Task: estimate the RPBE//rev-vdW-DF2 result for the reaction Ru(Me-amd)(CO)* → Ru(Me-amd)* + CO* on Ru(10-11) (Me-amd: N,N'-dimethylacetamidinate) (remark: this method puts whole depositions too far uphill; close to its periodic image, so may depend on the cell's size).
Answer: reaction energy (each species adsorbed separately) -0.12 eV

Q: What does r2SCAN+rVV10//rev-vdW-DF2 give for the HCl* + O* → OH* + Cl* step on the Si-terminated (110) facet of Mo₅Si₃ (remark: not checked against measurements)?
A: The reaction energy (each species adsorbed separately) is -1.30 eV.

Task: estimate the HSE06-D3(BJ)//r2SCAN+rVV10 result for the reaction NH2* + H* → NH3(g) (recombinative desorption) at two neighbouring top atoms (Ga-NH2 and Ga-H) on otherwise hydrogen-covered GaN(0001) surface (H on three top atoms in four, 1.05 nm² cell) (remark: not checked against measurements; the surface rearranged as it relaxed).
Answer: reaction energy (to the separated products) 2.95 eV, reaction energy (to the adsorbed products, before desorption) 1.17 eV and desorption energy of the gaseous product 1.78 eV

Q: What does rev-vdW-DF2 give for MoOCl₃* + BH₂* → MoOCl₂* + BH₂Cl* on Mo(110) (remark: this method puts whole depositions too far uphill)?
A: The reaction energy (each species adsorbed separately) is 0.56 eV.